Computed values

crystal  system  method  remark  Gibbs free energy at 25 °C of the upper point relative to the lower point (points taken from the ωB97M-V barrier) [kJ mol⁻¹]
oxidation of the germanium model compound GeH(GeH3)2–GeH3 at its Ge–Ge bond by the HO2⁻ anion in water  3 extra explicit waters, c(etchant) = 1 mol/L, oxidation in one step  B3LYP-D4/C-PCM  this method missed its lab check; ωB97M-V's barriers for Ge and SiGe are far above those from measured etch rates  118.3
Mo–O bond cleavage in MoO2(OH)-OMoO2OH (MoO3 cluster model) by two HF molecules in aqueous solution  3 extra explicit H2O, [preassociated etchant] = 1 M, via initial coordination of the entering group to the metal  B3LYP-D4/C-PCM  this method missed its lab check; the metal has fewer neighbors than in many solids, so may react far more easily than its film; the metal may hold too few waters; ωB97M-V's barriers on metals are below measured ones; forms with a further bridge, which can be much lower, were left out  13.8
the aqueous cleavage of the Si-C bond of SiF3-CH3 (a cluster model of a low-k organosilicate) by NH2O⁻  3 further explicit waters, etchant at 1 mol/L, associative path  B3LYP-D4/C-PCM  this method missed its lab check  137.7
the aqueous cleavage of the Si-N bond of Si(NH2)3-N(SiH3)2 (a cluster model of silicon nitride) by HCl  3 further explicit waters, etchant at 1 mol/L, its parts already together, direct path with no adduct  B3LYP-D4/C-PCM  this method missed its lab check; probably overstates the barrier, as another protonated group would leave first; ωB97M-V's Si-N barriers are far below those from measured etch rates  153.0
aqueous Al(OH)2(H2O)-NHAl(OH)2(H2O) + HF reaction (Al–N cleavage, AlN cluster model)  explicit solvation by 3 further H2O, 1 mol dm⁻³ etchant, mechanism in which the metal first coordinates the new ligand  B3LYP-D4/C-PCM  this method missed its lab check; the metal has fewer neighbors than in many solids, so may react far more easily than its film; the metal may hold too few waters; ωB97M-V's barriers on metals are below measured ones; forms with a further bridge, which can be much lower, were left out  56.3
aqueous Si–C hydrolysis by H2O in SiC or SiCO modeled as a Si(CH2SiH3)(OH)2-CH2SiH3 cluster  neat H₂O, direct path not via an adduct, 3 added explicit H₂O  B3LYP-D4/C-PCM  this method missed its lab check  197.6
hydrolysis of Si(OH)3–OSiH3 (a cluster mimicking SiO2) at the Si–O bond promoted by H2SO4(aq)  3 extra explicit H2O, [preassociated etchant] = 1 M, associative mechanism  B3LYP-D4/C-PCM  this method missed its lab check  76.6
aqueous oxidation of the Si-P bond of SiH2(OH)-PH2 (a cluster model of phosphorus-doped silicon) by peracetic acid  3 extra explicit H2O, [etchant] = 1 M, multistep oxidation pathway  B3LYP-D4/C-PCM  this method missed its lab check; B3LYP-D4 and ωB97M-V disagree, so the saddle may be misplaced  58.4
aqueous cleavage of the Ge-H bond of GeH(GeH3)2-H (a cluster model of germanium) by water (helped by F⁻)  3 additional explicit water molecules, 1 M etchant, direct pathway without adduct formation  B3LYP-D4/C-PCM  this method missed its lab check; ωB97M-V's barriers for Ge and SiGe are far above those from measured etch rates  158.4
aqueous cleavage of the Ge-H bond of GeH(GeH3)2-H (a cluster model of germanium) by water (helped by ethylenediamine)  3 added explicit waters, c(etchant) = 1 mol/L, along the associative path  B3LYP-D4/C-PCM  this method missed its lab check; rough, as its top isn't a saddle; ωB97M-V's barriers for Ge and SiGe are far above those from measured etch rates  168.1
the aqueous cleavage of the Si-N bond of SiF3-NH2 (a cluster model of silicon nitride) by water  3 further explicit waters, in pure water, associative path  B3LYP-D4/C-PCM  this method missed its lab check; ωB97M-V's Si-N barriers are far below those from measured etch rates  34.8
aqueous cleavage of the Zn-O bond of Zn(OH)(H2O)2-OZn(OH)(H2O)2 (a cluster model of an oxide of In, Ga, Zn or Sn, such as IGZO or ITO) by oxalic acid  explicit solvation by 3 further H2O, 1 mol dm⁻³ etchant, mechanism in which the metal first coordinates the new ligand  B3LYP-D4/C-PCM  this method missed its lab check; the metal has fewer neighbors than in many solids, so may react far more easily than its film; the metal may hold too few waters; ωB97M-V's barriers on metals are below measured ones; forms with a further bridge, which can be much lower, were left out  23.5
aqueous cleavage of the Si-H bond of Si(SiH3)3-H (a cluster model of silicon) by OH⁻ with N(CH3)4⁺  3 extra explicit H2O, [preassociated etchant] = 1 M, associative mechanism  B3LYP-D4/C-PCM  this method missed its lab check  84.4
aqueous oxidation of the Si-C bond of Si(OSiH3)3-CH3 (a cluster model of a low-k organosilicate) by H2O2 with F⁻  3 extra explicit H2O, preassociated etchant at 1 mol/L, multistep oxidation  B3LYP-D4/C-PCM  this method missed its lab check  144.7
wet-etch step in which aqueous HF2⁻ breaks the Sc-O bond of the Sc2O3 cluster model Sc(OH)F(H2O)-OSc(OH)2(H2O)  explicit solvation by 3 further H2O, 1 mol dm⁻³ etchant, mechanism in which the metal first coordinates the new ligand  B3LYP-D4/C-PCM  this method missed its lab check; the metal has fewer neighbors than in many solids, so may react far more easily than its film; the metal may hold too few waters; ωB97M-V's barriers on metals are below measured ones; forms with a further bridge, which can be much lower, were left out  48.5
the aqueous cleavage of the Ti-O bond of TiF3-OTi(OH)3 (a cluster model of TiO2) by HF with H3O⁺  3 further explicit waters, etchant at 1 mol/L, its parts already together, a path on which the metal first binds the new group  B3LYP-D4/C-PCM  this method missed its lab check; the metal has fewer neighbors than in many solids, so may react far more easily than its film; the metal may hold too few waters; ωB97M-V's barriers on metals are below measured ones; forms with a further bridge, which can be much lower, were left out  36.0
the aqueous cleavage of the Si-O bond of Si(NHSiH3)2(OH)-OSiH3 (a cluster model of silicon oxynitride) by HF with H3O⁺  3 further explicit waters, etchant at 1 mol/L, its parts already together, associative path  B3LYP-D4/C-PCM  this method missed its lab check  41.2
the aqueous cleavage of the Si-Cl bond of SiCl(OH)2-Cl by acid hydrolysis with H3O⁺  3 further explicit waters, etchant at 1 mol/L, associative path  B3LYP-D4/C-PCM  this method missed its lab check; probably too high, as the hydronium must stay beside the bond  73.0
silicon nitride wet-etch step in which aqueous HF with acetic acid breaks the Si-N bond of the model cluster Si(NH2)2(OH)-NHSiH3  3 extra explicit H2O, [preassociated etchant] = 1 M, associative mechanism  B3LYP-D4/C-PCM  this method missed its lab check; probably overstates the barrier, as another protonated group would leave first; a lower path may exist; ωB97M-V's Si-N barriers are far below those from measured etch rates  60.4
GeH3-H oxidation at the Ge-H bond (oxidant: HO2⁻, solvent: water)  3 extra explicit waters, c(etchant) = 1 mol/L, oxidation in one step  B3LYP-D4/C-PCM  this method missed its lab check; ωB97M-V's barriers for Ge and SiGe are far above those from measured etch rates  110.5
neutral aqueous hydrolysis of Si(OH)3–NHSi(CH3)3 (a cluster mimicking SiCN) at the Si–N bond  associative route in pure H₂O, 3 explicit waters in addition to the reactants  B3LYP-D4/C-PCM  this method missed its lab check; ωB97M-V's Si-N barriers are far below those from measured etch rates  80.2
the aqueous oxidation of the Si-Si bond of SiH3-SiH3 (a cluster model of silicon) by HO2⁻  3 further explicit waters, etchant at 1 mol/L, multistep oxidation  B3LYP-D4/C-PCM  this method missed its lab check  59.7
neutral aqueous hydrolysis of Ga(OH)2(H2O)–AsH2 (a cluster mimicking GaAs) at the Ga–As bond  hydrolyzed in pure water, 3 more waters included explicitly  B3LYP-D4/C-PCM  this method missed its lab check; rough, as its top isn't a saddle; the metal has fewer neighbors than in many solids, so may react far more easily than its film; the metal may hold too few waters; ωB97M-V's barriers on metals are below measured ones  86.8
wet-etch step in which aqueous OH⁻ breaks the Si-Sn bond of the SiGeSn cluster model SiH3-SnH3  3 added explicit waters, c(etchant) = 1 mol/L, along the associative path  B3LYP-D4/C-PCM  this method missed its lab check  62.2
Si–Br bond scission via acid hydrolysis with H3O⁺(aq) in the post-halogen-etch silicon model cluster SiH(SiH3)2–Br  3 added explicit waters, c(etchant) = 1 mol/L, along the associative path  B3LYP-D4/C-PCM  this method missed its lab check; probably too high, as the hydronium must stay beside the bond  65.7
the aqueous cleavage of the Si-O bond of Si(OH)-O at a corner of the cube Si8O12, whose other corners bear H (a cluster model of SiO2) by F⁻  3 further explicit waters, etchant at 1 mol/L, associative path  B3LYP-D4/C-PCM  this method missed its lab check; B3LYP-D4 and ωB97M-V disagree, so the saddle may be misplaced  91.3
aqueous oxidation of the Si-Si bond of Si(SiH3)2(OH)-SiH3 (a cluster model of silicon) by peracetic acid with HF  3 extra explicit H2O, preassociated etchant at 1 mol/L, multistep oxidation  B3LYP-D4/C-PCM  this method missed its lab check  87.5
oxidative attack of CH3C(O)OOH on the Ge–H bond of the SiGe model cluster GeH2(SiH3)-H in aqueous solution  3 extra explicit waters, c(etchant) = 1 mol/L, oxidation in one step  B3LYP-D4/C-PCM  this method missed its lab check; B3LYP-D4 and ωB97M-V disagree, so the saddle may be misplaced; ωB97M-V's barriers for Ge and SiGe are far above those from measured etch rates  92.8
aqueous cleavage of the Si-O bond of SiF-O at a corner of the cage Si4O6, whose other corners bear H (a cluster model of SiO2) by H3PO4  3 added explicit waters, c(etchant) = 1 mol/L, along the associative path  B3LYP-D4/C-PCM  this method missed its lab check  14.2
aqueous cleavage of the Ge-Si bond of GeH2-Si on an edge of a ten-atom cage cut from silicon and capped with H, as on a (100) face, with Si elsewhere (a cluster model of SiGe) by HF  3 additional explicit water molecules, 1 M etchant, direct pathway without adduct formation  B3LYP-D4/C-PCM  this method missed its lab check; ωB97M-V's barriers for Ge and SiGe are far above those from measured etch rates  185.8
the aqueous cleavage of the Si-N bond of SiF3-NHSiH3 (a cluster model of silicon nitride) by HF with H3PO4  3 further explicit waters, etchant at 1 mol/L, its parts already together, associative path  B3LYP-D4/C-PCM  this method missed its lab check; rough, as its top isn't a saddle; ωB97M-V's Si-N barriers are far below those from measured etch rates  62.8
neutral aqueous hydrolysis of In(OH)F(H2O)–OIn(OH)2(H2O) (a cluster mimicking In2O3) at the In–O bond  hydrolyzed in pure water, 3 more waters included explicitly  B3LYP-D4/C-PCM  this method missed its lab check; the metal has fewer neighbors than in many solids, so may react far more easily than its film; the metal may hold too few waters; ωB97M-V's barriers on metals are below measured ones; forms with a further bridge, which can be much lower, were left out  44.0